Computed values

YScSb (No. 129); r2SCAN+rVV10; theoretical density: 5.56 g/cc; ΔE vs. competing phases: -51 meV/atom; cohesive energy of the solid: 4.81 eV per atom; density of states at the Fermi level: 0.63 per eV per atom
LiSrYbAlSbSe2 (P63/mmc), neutral Se vacancy; r2SCAN; change in total cell magnetization due to one vacancy: 0.00 μ_B
Zr<sub>2</sub>Ni<sub>2</sub>Cu<sub>5</sub> (No. 12); PBEsol; B<sub>0</sub>: 169 GPa
chalcopyrite MgSiAs2 (I-42d), (103) surface; r2SCAN; surface energy σ: 0.9 J m⁻²
Al<sub>20</sub>AsN<sub>19</sub> (No. 6); r2SCAN; theoretical density: 3.37 g/cc; ΔE vs. competing phases: 90 meV/atom; cohesive energy of the solid: 5.63 eV per atom
Ga2Mo6N9 (P-62m); the RPA on the rivals' mixture (on r2SCAN's orbitals); RPA energy relative to competing phases: 195 meV/atom
AgGa<sub>4</sub>As<sub>3</sub>Se<sub>2</sub> (No. 119); r2SCAN+rVV10; atomic volume: 23 A^3/atom
CsBa<sub>2</sub>Ir<sub>2</sub>Si<sub>7</sub> (No. 63); PBEsol; theoretical density: 6.34 g/cc; density of states at the Fermi level: 0.36 per eV per atom
Tb<sub>2</sub>ZnS<sub>4</sub> (No. 62), (001) surface plane; r2SCAN; surface energy σ: 0.7 J m⁻²
Mg<sub>10</sub>Sb<sub>2</sub>Te<sub>7</sub> (No. 44); r2SCAN+rVV10; theoretical density: 3.72 g/cc; ΔE vs. competing phases: 34 meV/atom; cohesive energy of the solid: 3.03 eV per atom
Co<sub>2</sub>ZnGa<sub>4</sub>Ge (No. 84); r2SCAN+rVV10; theoretical density: 7.40 g/cc; cohesive energy of the solid: 3.60 eV per atom; density of states at the Fermi level: 0.213 per eV per atom
Hf3AgB4Bi2 (P-6m2); PBEsol; heat of formation: -0.6 eV per atom
Ba<sub>2</sub>Zr<sub>7</sub>O<sub>16</sub> (No. 176), He in an interstitial position (He<sub>i</sub>); r2SCAN (remark: in a cell of 50 atoms); binding energy of a single interstitial He atom: -0.89 eV; ΔV on adding one He atom: 2.4 Å³
In<sub>8</sub>CAs<sub>7</sub>HS<sub>31</sub> (No. 1), (100) surface plane; r2SCAN+rVV10; surface energy σ: 0.3 J m⁻²
Ti4C3 (Pm-3m); r2SCAN; shear modulus G: 153 GPa; Young modulus: 377 GPa
Sc7Ga(AsO4)8 (P-4m2); G0W0 with spin-orbit coupling; calculated electronic band gap: 5.6 eV
Ca<sub>9</sub>Mo<sub>2</sub>O<sub>9</sub> (No. 139); r2SCAN; net magnetic moment μ: 0.0 μB per atom
SnGeO<sub>2</sub>F<sub>4</sub> (No. 2); HSE06; heat of formation: -2.1 eV per atom
Ba2Ta7O9S (P4mm); r2SCAN; atomic volume: 15 A^3/atom
LiScZr<sub>11</sub>O<sub>23</sub> (No. 1); r2SCAN; atomic volume: 12 A^3/atom
GaOF (No. 59); r2SCAN+rVV10; heat of formation: -2.4 eV per atom
Ti2CuGa5 (P4/mmm); r2SCAN; shear modulus G: 73 GPa; Young modulus: 182 GPa
BaSr<sub>7</sub>Cu<sub>4</sub>(NO<sub>4</sub>)(AsO<sub>4</sub>)<sub>7</sub> (No. 6); r2SCAN+U; maximum on-site magnetic moment: 0.71 μ_B; saturation magnetization: 0.00 T; energy by which FM order is favored over the best competing order: -10 meV per magnetic atom
Sr<sub>10</sub>Ca<sub>2</sub>Al<sub>14</sub>O<sub>32</sub>Te (No. 82); r2SCAN; heat of formation: -3.2 eV per atom